Calculated properties

## m-HfO2, Sr_Hf defect, total spin moment of 0 μB in the 0 charge state and 1 μB in the -1 charge state, with a metastable structure in the 0 charge state
HSE06 results
remark: one charge is never the lowest (negative U)
ΔQ (0/-1): 5.06 amu^½ Å
maximum ionic displacement between the 0 and -1 charge states: 0.55 Å

## monoclinic ZrO2, V_Zr defect, total spin moment of 0 μB in the -2 charge state and 1 μB in the -3 charge state, with a metastable structure in the -2 charge state
HSE06 results
remark: one charge is never the lowest (negative U)
ΔQ (-2/-3): 5.42 amu^½ Å
maximum ionic displacement between the -2 and -3 charge states: 0.94 Å

## α-quartz SiO2, Fe_i defect, total spin moment of 3 μB in the -1 charge state and 2 μB in the -2 charge state, with a metastable structure in the -1 charge state
DD-r2SCAN results
ΔQ (-1/-2): 5.54 amu^½ Å
maximum ionic displacement between the -1 and -2 charge states: 0.53 Å

## beta-Si3N4 (P63/m), interstitial N, net spin 0 μB at charge -1 and 1 μB at charge -2, in a metastable form at charge -1
HISS results
remark: one charge is never the lowest (negative U)
ΔQ (-1/-2): 3.59 amu^½ Å
maximum ionic displacement between the -1 and -2 charge states: 0.52 Å

## 4H-SiC, Ag_Si defect, at a hexagonal (h) Si lattice site, total spin moment 3 μB in the 0 charge state and 2 μB in the -1 charge state
HISS results
remark: the spin is unsure
ΔQ (0/-1): 0.81 amu^½ Å
maximum ionic displacement between the 0 and -1 charge states: 0.05 Å

## wurtzite GaN (P63mc), Cd on Ga's site next to a vacancy of N, net spin 0 μB at charge +2 and 1 μB at charge +1
r²SCAN results
remark: one charge is never the lowest (negative U)
ΔQ (+2/+1): 4.61 amu^½ Å
maximum ionic displacement between the +2 and +1 charge states: 0.31 Å

## α-Al2O3, S_O defect, total spin moment of 1 μB in the +5 charge state and 0 μB in the +4 charge state
HSE06 results
remark: it has rearranged away from the named sites; an unsure charge correction
ΔQ (+5/+4): 2.24 amu^½ Å
maximum ionic displacement between the +5 and +4 charge states: 0.28 Å

## Si, V_Si defect, total spin moment of 0 μB in the 0 charge state and 1 μB in the -1 charge state
HISS results
remark: the spin is unsure
ΔQ (0/-1): 3.05 amu^½ Å
maximum ionic displacement between the 0 and -1 charge states: 0.24 Å

## bixbyite In2O3 (Ia-3, No. 206), Fe_In defect, In site with 6 O ligands, mean bond length 2.18 Å, net spin moment 3 μB when the charge is +2 and 4 μB when it is +1, metastable geometry at charge +1
HISS results
ΔQ (+2/+1): 2.45 amu^½ Å
maximum ionic displacement between the +2 and +1 charge states: 0.26 Å